{"formula": "Ag5Ga2", "sg": "P-1", "xc": "PBEsol", "formation energy per atom [eV/atom]": 0.0}